DFT results

r2SCAN run on Na4Sn2Si3O12 (space group R-3c) finished: net magnetic moment μ = 0.00 μ_B/atom
r2SCAN run on MgNiInRhO6 (space group R3) finished: ΔEf = -1.53 eV atom⁻¹